Calculated properties

formula, method, remark, segregation energy relative to the same defect in bulk NiAl (negative = favourable) [eV]
diffusion of the interstitial H along the Σ9 (221)[1-10] symmetric tilt grain boundary in CsCl-type NiAl, r²SCAN, not checked against measurements, -0.57